Compound, Space group, System, Theory, DOS within ~0.2 eV of EF [states/eV per atom], Average Fermi velocity [10⁵ m/s], Spin polarisation in the vicinity of the Fermi level [%], Maximum local spin moment [μ_B]
FeCo2Sn, P4/mmm, +0.8% (001) biaxial strain, LDA, 1.056, 2.175, -61.88, 2.832